Computed values

HfO2/SiO2/Si0.75Ge0.25(001) (channel strained to Si), Hf atom (bonded to 5 O at 1.89 to 2.19 Å; 2.8 Å into the amorphous HfO2 from the SiO2/HfO2 interface nearest the channel's lower face) in a stack | HSE06 ΔSCF (remark: atoms' shifts narrowly missed their lab check; one small model of the interface; the alloy is an ordered stand-in; a final state kept from drawing electrons into an empty level; the frozen core made Hf's shifts 21% too large in test molecules) | ΔBE(Hf 4f) vs. the amorphous HfO2 interior mean -0.06 eV
Ti3AlC(001)/m-HfO2(001)/Ti3AlC(001) stack, Hf atom (bonded to 5 O at 2.07 to 2.72 Å and 1 C at 2.20 Å; bonded to the added C; 2.7 Å into the monoclinic HfO2(001) from the electrode's outer plane) at C on O's site (1.5 Å outside the electrode's outer plane) in a stack | LAK ΔSCF on r2SCAN geometries (remark: atoms' shifts narrowly missed their lab check; one small model of the interface; atoms move off their sites; the stack's own moments are left out; without the defect, a final state screened by an electron from the metal, up to 1 eV under the poorly screened one; a final state screened by an electron from the metal, up to 1 eV under the poorly screened one; the frozen core made Hf's shifts 21% too large in test molecules) | Hf 4f CLS vs. the same atom with the defect absent -0.77 eV
monoclinic HfO2(001) film on an amorphous SiO2 substrate, Hf atom (bonded to 5 O at 1.94 to 2.35 Å; 1.9 Å from the defect's centre; 1.3 Å into the monoclinic HfO2 from the interface) at an O vacancy (charge -1; spin moment 1 μB; 2.5 Å into the monoclinic HfO2 from the interface) in a stack | HSE06 ΔSCF (remark: atoms' shifts narrowly missed their lab check; one small model of the interface; the mean of any spin-split line; the frozen core made Hf's shifts 21% too large in test molecules) | ΔE_B(Hf 4f) relative to the average inside defect-free monoclinic HfO2 -2.02 eV
monoclinic hafnium(IV) oxide, complex formed by an aluminum substitutional on hafnium and a sulfur substitutional on oxygen (Al(Hf)–S(O)), charge +3, on the O site with 3 Hf at 2.04 to 2.14 Å, atom: Hf with 6 O at 2.02 to 2.23 Å and 1 S at 2.68 Å, 2.3 Å from the defect | r2SCAN ΔSCF (remark: such values missed their lab check, which had only other elements; the frozen core may make Hf's shifts 10 to 20% too large) | Hf 4f core-level shift (CLS) referenced to the ideal bulk crystal 0.67 eV | initial-state component of the hafnium 4f XPS chemical shift, referenced to the defect-free host 0.74 eV | core-hole screening component of the hafnium 4f XPS chemical shift vs. the defect-free crystal -0.07 eV
monoclinic zirconium(IV) oxide, complex formed by a hafnium substitutional on zirconium and a titanium substitutional on zirconium (Hf(Zr)–Ti(Zr)), charge 0, atom: Hf with 7 O at 2.06 to 2.24 Å, part of the defect | r2SCAN ΔSCF (remark: such values missed their lab check, which had only other elements; the frozen core may make Hf's shifts 10 to 20% too large) | Hf 4f BE shift referenced to the hafnium-on-zirconium defect with charge 0 -0.05 eV | initial-state Hf 4f binding-energy shift with respect to the Hf_Zr defect with charge 0 -0.04 eV | final-state contribution to the Hf 4f core-level shift relative to Hf on the Zr site in charge state 0 -0.01 eV
amorphous HfO2 on amorphous InGaZn4O7, Hf atom (bonded to 7 O at 2.00 to 2.31 Å; 2.4 Å from the defect's centre; 1.4 Å into the amorphous HfO2 from the interface) at an O vacancy with added 2 H (charge +4; 0.5 Å into the amorphous InGaZn4O7 from the interface) in a stack | PBEsol ΔSCF on HSE06 geometries (remark: atoms' shifts narrowly missed their lab check; one small model of the interface; includes a wider rearrangement of the stack; an unsure alignment; atoms move off their sites; the passivant doesn't stay bonded at the defect; the defect has rebonded away from its first site; the frozen core made Hf's shifts 21% too large in test molecules) | Hf 4f core-level shift with respect to the mean binding energy in the interior of a-HfO2 without the defect 0.56 eV | Hf 4f ΔBE (initial-state part, ref. mean BE inside a-HfO2 without the defect) 0.61 eV | Hf 4f final-state shift, referenced to the mean peak position in the interior of the pristine amorphous HfO2 -0.05 eV
a-HfO2-coated a-In3GaZn2O8, Hf atom (bonded to 7 O at 2.03 to 2.22 Å; 2.1 Å from the defect's centre; 6.1 Å into the amorphous HfO2 from the other interface) at an O vacancy (charge +2; 4.4 Å into the amorphous HfO2 from the interface) in a stack | r2SCAN ΔSCF on HSE06 geometries (remark: atoms' shifts narrowly missed their lab check; one small model of the interface; includes a wider rearrangement of the stack; atoms move off their sites; the defect has rebonded away from its first site; the frozen core made Hf's shifts 21% too large in test molecules) | Hf 4f core-level shift with respect to the mean binding energy in the interior of a-HfO2 without the defect 0.25 eV
ordered Hf0.5Zr0.5O2 in Pc, monoclinic, complex formed by a nitrogen substitutional on oxygen and an yttrium substitutional on zirconium (N(O)–Y(Zr)), polar orthorhombic phase, Hf and Zr in alternate (001) planes, charge +2, on the O site with 2 Hf at 2.04 to 2.13 Å and 1 Zr at 2.17 Å, atom: Hf with 6 O at 2.08 to 2.22 Å and 1 N at 2.27 Å, 2.2 Å from the defect | PBEsol ΔSCF on r2SCAN geometries (remark: such values missed their lab check, which had only other elements; the frozen core may make Hf's shifts 10 to 20% too large) | Hf 4f core-level shift (CLS) referenced to the ideal bulk crystal 0.17 eV